formula, symmetry, system, method, remark, result
monoclinic gallium(III) oxide (Ga₂O₃), C2/m, "β-gallia-type structure, axes b < c < a, β = 104°, in compression along [001], other stresses relaxed", r²SCAN, past the first instability in r2SCAN, smallest gallium–oxygen separation at maximum stress between atoms that were neighbours at zero strain 1.8 angstrom; maximum Ga–O bond length at peak stress (bonds as defined in the unstrained crystal) 2.21 angstrom
wurtzite AlN, P63mc, "Ga on Al's site next to a vacancy of N, charge +2, spin 1/2, about Cs symmetry, nucleus: Al with 4 N at 1.88 to 1.89 Å, 3.13 Å from the atom with the most spin", r2SCAN on HSE06 geometries, -, quadrupole coupling constant CQ(²⁷Al) 0.75 MHz; Voronoi spin population of the atom 0.002 electrons
"antipolar Pbca HfO₂:La (La on 12.5% of cation sites, compensating O vacancies on 3.12% of O sites), adjacent cation planes normal to b of the polar phase filled with dopant in turn", -, "stress-free, Hf28La4O62 cell", r2SCAN+rVV10, not checked against measurements, "short lattice constant of the pseudocubic cell 5.083 angstrom; pseudocubic lattice parameter bpc, with apc ≤ bpc ≤ cpc 5.129 angstrom; max(apc, bpc, cpc) 5.261 angstrom"
In on Ti's site in amorphous TiSi, -, mean over sites, r²SCAN, not checked against measurements; a learned potential made the glass; some hops differ from the host atom's; sites were chosen for an easy hop of the host's atom, binding energy to a neighboring Ti vacancy (positive = attractive) 0.21 eV
clean p(2×2)-reconstructed Ge(100) surface with asymmetric dimers, -, "band of the C-C stretch of CH3 bonded to C (mixed with the N-C stretch of CH2 bonded to C and N; the 3rd highest in wavenumber of 3 such; one mode per cell) at the reacting site after the step Hf(NEtMe)4 → Hf(NEtMe)3* + NEtMe*, 1.3 nm² cell", GGA-PBEsol, "not checked against measurements; another conformer than in r2SCAN+rVV10; the product may have lower forms; rough, from few k-points", total in-plane IR intensity per cell (both components added) 24 km/mol
"In-Ga-Zn oxide (amorphous, 3:2:1 metal atomic ratio)", -, "O atom (neighbours In at 2.06 Å (which has 5 O), In at 2.07 Å (5 O), In at 2.15 Å (6 O)), defect-free, quenched sample 8, 1 eV broadening, energy scale calibrated to ZnO's measured peak", r2SCAN with half a core hole, not checked against measurements; a learned potential made the glass, "σ_peak (O K-edge absorption, 1st of 3 peaks) 0.88 Mb; peak absorption cross section at the oxygen K edge (2nd peak out of 3) 0.91 Mb; peak absorption cross section σ_peak at the oxygen K edge (3rd peak out of 3) 0.81 Mb"
amorphous In-Zn oxide (In:Zn = 1:2), -, "Zn atom (neighbours O at 1.87 and 1.90 Å; nearest metal Zn at 2.64 Å; 2.28 Å from the defect) with the most spin in its sphere at an O vacancy holding one H (charge 0; as H on metal; the missing O was bonded to 1 In and 3 Zn; nearest metals Zn at 2.0 Å, Zn at 2.3 Å, Zn at 2.3 Å, In at 2.4 Å and Zn at 2.7 Å)", r²SCAN, a learned potential made the glass; it may ionize in a larger cell; this form is never the stable one in HSE06, integrated s spin density within the atom's PAW sphere 0.065 electrons; p component of the local spin magnetization in the PAW sphere 0.056 electrons; net spin of d character in the atom's projector augmented-wave sphere 0.015 electrons
"Mo(110) with 0.5 ML O in threefold hollows, (2×1)", -, "band of the Si-O stretch of O bonded to three Mo and Si (mixed with the symmetric Mo-O stretch of O bonded to three Mo and Si; one mode per cell) at the reacting site after the step SiMe3(NMe2) → SiMe3* + NMe2*, 1.1 nm² cell", GGA-PBEsol, such values missed their lab check in r2SCAN+rVV10; the product may have lower forms, harmonic vibrational wavenumber ν̃ 724 1/cm
"hydrogen-covered Si(001) (2×1 reconstruction, lateral strain −3.0%)", -, "neutral N atom on Si's site, 2.22 nm² cell", r2SCAN+rVV10, "includes a rearrangement of the surface; its k-points omit Γ, so the gap may be too wide", "lowest unoccupied level of the slab (with N in the fourth atomic layer (under a dimer row), relative to vacuum) -3.80 eV; highest occupied level of the slab (with N in the sixth atomic layer, relative to vacuum) -4.71 eV; lowest unoccupied level of the slab (with N in the sixth atomic layer, relative to vacuum) -3.94 eV; highest occupied level of the slab (with N in the ninth atomic layer, relative to vacuum) -4.73 eV"
Si in place of C close to the boundary between the SiO₂ film and the 4H-SiC(11̄00) substrate, -, "5.6 Å into the 4H-SiC from interface 2, at a site bonded to 4 Si", HISS, one site in one model; the same calculation in HSE06 missed its lab check, effective correlation energy U for defect charge q = +1 0.64 eV
"interfacial Ga in the Cu(111)/SiO₂(0001) coincidence interface (crystalline SiO₂, α-quartz structure, O-terminated)", -, "one solute atom per 0.66 nm², matched at 4:1 surface cells, rotated by 0°, SiO2 strained by 2.8% and 2.8%", r²SCAN, "not checked against measurements; an idealized interface, with no sites tried inside the SiO2", "E_seg at the most favorable segregation site, relative to a substitutional site in bulk Cu (negative if bound) -0.53 eV"
"breaking of the Al-N bond in a cluster model of AlN, Al(NH₂)₂(NH₃)-NHAl(NH₂)₂(NH₃), on reaction with OH⁻ in the aqueous phase", -, "3 further explicit waters, etchant at 1 mol/L, hydrolysis", B3LYP-D4/C-PCM, "this method missed its lab check; a structure keeps a stray imaginary mode; the metal has fewer neighbors than in many solids, so may react far more easily than its film; the metal may hold too few waters; ωB97M-V's barriers on metals are below measured ones; forms with a further bridge, which can be much lower, were left out", ΔG(lower → upper point) at T = 25 °C using the barrier-determining pair from ωB97M-V 36.2 kJ/mol